First-principles data

C5H9LiO2 (space group #14) / r2SCAN+rVV10 / intralayer electron effective mass: 2.9 m_e / electron effective mass for density of states calculations: 4.1 m_e / effective density of states in the conduction band at 300 K: 2.1e+20 per cm³ / energy offset of the second conduction band from the first: 0.07 eV / effective hole mass: 33 m_e / hole eff. mass (in-plane): 22 m_e
lanthanum platinum gold arsenide La2Pt3AuAs4 (space group #115) / DFT-r2SCAN / ρλ along the worst axis: 51.6 ×10⁻¹⁶ Ω m²
Ti6GeSb2 (space group #189) / DFT-r2SCAN / Ti–Ge nearest-neighbor distance: 2.53 Å / Ti–Sb nearest-neighbor distance: 2.75 Å
C14H26N4 (space group #2) / r2SCAN+rVV10 / stiffness matrix element C24: 3.0 GPa / stiffness matrix element C25: 0.4 GPa / stiffness matrix element C26: -0.2 GPa / stiffness matrix element C34: -2.9 GPa / stiffness matrix element C35: 3.0 GPa / stiffness matrix element C36: -0.7 GPa
Ag3Ru(NH3)6(CN)6·2H2O (space group #2) / r2SCAN+rVV10 / O–H nearest-neighbor distance: 0.97 Å / N–H nearest-neighbor distance: 1.02 Å / C–N nearest-neighbor distance: 1.16 Å / Ag–C nearest-neighbor distance: 2.04 Å / Ru–N nearest-neighbor distance: 2.10 Å
KNa2SbBr6 (space group #146) / r2SCAN+rVV10 / electric field gradient V_zz at K: 0.54 ×10²¹ V/m² / potassium electric field gradient (EFG) asymmetry parameter: 0.00 / size of the K NMR quadrupolar coupling C_Q: 0.789 MHz / highest zero-field quadrupole resonance frequency of the K nuclei: 0.394 MHz / electric field gradient V_zz at Sb: -1.32 ×10²¹ V/m² / antimony electric field gradient (EFG) asymmetry parameter: 0.00
Ag2CuSbTe4 (space group #121) / r2SCAN+rVV10 / volume-normalised absorption cross-section of a small spherical particle in water over 400–700 nm: 14 μm²/μm³ / volume-normalised absorption cross-section of a small spherical particle in water over 700–1350 nm: 7.7 μm²/μm³
intermetallic V11Ru (space group #71) / DFT-r2SCAN / interband contribution to ε_2 at 3 eV: 24 / interband contribution to ε_2 at 5 eV: 10
titanium manganese iridium germanide TiMnIrGe (space group #216) / DFT-r2SCAN / calculated E_g^dir (with SOC): 0.87 eV
intermetallic Cu4AgZn5 (space group #123) / DFT-r2SCAN / Cu 3d PDOS at E_F (states/eV/Cu atom): 0.069 / Ag 4d PDOS at E_F (states/eV/Ag atom): 0.037 / Zn 3d PDOS at E_F (states/eV/Zn atom): 0.006
NaIn2TiI6 (space group P1) / r2SCAN+U+rVV10 / μ_Ti: 0.97 μB
LaZn2Ga2 (space group I4/mmm) / DFT-r2SCAN / L* value: 80 / CIELAB a* (+ red, − green): 3 / b* value: 1 / C* (CIELAB color): 3